Simulation summary

Q: What does DFT-r2SCAN give for Sc₅NbCo₆ in Immm?
A: The modulus of rigidity (G) is 72.9 GPa, the elastic modulus is 181 GPa, the Poisson ratio (ν) is 0.24, the volumetric mass density is 6.07 g/cc, the K is 117 GPa and the universal anisotropy index (5G_V/G_R + K_V/K_R − 6) is 0.03.

Task: estimate the DFT-r2SCAN result for RbCdHfF₇ in Cmcm.
Answer: m_h* along a 14 m₀ and effective mass of holes in the b direction 14 m₀

Task: estimate the DFT-r2SCAN result for Zr2Ir5Sn in Pbam.
Answer: Fermi-level density of states 0.34 per eV per atom

Task: estimate the DFT-r2SCAN result for BaCaF4 in P4/mmm.
Answer: effective mass of electrons 0.69 m₀

Q: What does DFT-r2SCAN give for ZrNb₂Ru₃ in P4/mmm?
A: The volume is 16 A^3/atom.

Q: What does r²SCAN shifted to the HSE06 gap give for CaScSi₃O₈(OH) in P1̄?
A: The principal index of refraction at λ = 589 nm with vibration direction 25° from c is 1.65, the refractive index at 589 nm for light polarized at 28° to a is 1.67 and the index of refraction at 589 nm along a principal axis tilted 13° from b is 1.69.

Task: estimate the DFT-r2SCAN result for SrSF in C2/m.
Answer: formation energy from the elements -2.9 eV/atom

Q: What does DFT-r2SCAN give for HfRhCuIn in F-43m?
A: The unscreened intraband plasma energy is 4.38 eV, the lowest-energy plasmon is 13.64 eV, the solar absorptance of an opaque sample is 47 %, the T_vis of a 10 nm film is 39 % and the absorptive part ε_2 of the interband dielectric function averaged from 800 to 2500 nm is 24.